| compound | system | functional | remark | transition level above valence band of 4H-SiC (+2/+1) [eV] |
|---|---|---|---|---|
| an O vacancy near the interface of SiO2 on the polar faces of 4H-SiC (model 3) | 0.8 Å into the amorphous SiO2 from interface 1, the Si face, (0001), of 4H-SiC against SiO2 | TASK | one site in one model; a metastable level in HSE06; the same calculation in HSE06 missed its lab check | 0.23 |